Simulation summary

- ScGaO3 (C2/m), on the lattice of LuGaO3: DFT (PBEsol) (remark: doubtful) hole mass (harmonic mean over directions) 1.399 m_e
- ordered Sn0.5Ge0.5S (Pmn21): rev-vdW-DF2 hole mass (harmonic mean over directions) 0.319 m_e
- ordered Ge0.5Si0.5O2 (C2221), +2% uniaxial strain along [001], other dimensions held: DFT (PBEsol) hole mass (harmonic mean over directions) 2.587 m_e, energy relative to the unstrained cell 0.504 meV/atom, uniaxial stress, positive in tension 0.843 GPa
- GaAl2PAs2 (I-4m2), at 2 GPa: PBE+D3 hole mass (harmonic mean over directions) 0.228 m_e
- ordered GeS0.125Se0.875 (Pm): r2SCAN+rVV10 hole mass (harmonic mean over directions) 0.405 m_e
- Li4SrSe2Br2 (P4/mmm), -0.75% uniaxial strain along [110]: PW91 hole mass (harmonic mean over directions) 0.854 m_e
- ordered Sn0.25Si0.75O2 (C2/m): DFT (PBE) hole mass (harmonic mean over directions) 1.384 m_e
- ZnV2O6 (zinc metavanadate) (C2), +0.8% biaxial strain in the (001) plane: DFT (PBE) (remark: doubtful: this method may have relaxed the cell to another structure than the given one) hole mass (harmonic mean over directions) 2.310 m_e, energy relative to the unstrained cell 0.473 meV/atom, mean in-plane stress, positive in tension 0.704 GPa
- YInAlN3 (P3m1), -3% biaxial strain in the (0001) plane: DFT (PBEsol) (remark: doubtful) hole mass (harmonic mean over directions) 0.640 m_e
- ZnSnO2 (P4mm), at 1 GPa: PBE+D3(BJ) hole mass (harmonic mean over directions) 0.714 m_e
- MgCdSnGeO6 (R3), +1.5% biaxial strain in the (0001) plane: vdW-DF-cx hole mass (harmonic mean over directions) 1.983 m_e, energy relative to the unstrained cell 5.211 meV/atom, mean in-plane stress, positive in tension 4.808 GPa
- Mg5S3SeTe (Imm2): SCAN (remark: doubtful) hole mass (harmonic mean over directions) 0.649 m_e
- SnCdO2 (P4mm), on the lattice of SnMgO2: DFT-LDA hole mass (harmonic mean over directions) 0.992 m_e
- YInAlGaO6 (R3), +1% biaxial strain in the (0001) plane, other dimensions held: DFT (PBEsol) hole mass (harmonic mean over directions) 2.112 m_e, energy relative to the unstrained cell 3.232 meV/atom, mean in-plane stress, positive in tension 4.764 GPa
- InGa2Al3P6 (P31m): r2SCAN+D3(BJ) hole mass (harmonic mean over directions) 0.340 m_e, shear modulus (Hill average) 49.09 GPa, Young's modulus (Hill average) 124.2 GPa, elastic constant C11 160.5 GPa, elastic constant C12 60.25 GPa
- TaNbO5 (Pmn21), +1.5% biaxial strain in the (001) plane: DFT (PBEsol) hole mass (harmonic mean over directions) 2.083 m_e, energy relative to the unstrained cell 5.579 meV/atom, mean in-plane stress, positive in tension 4.175 GPa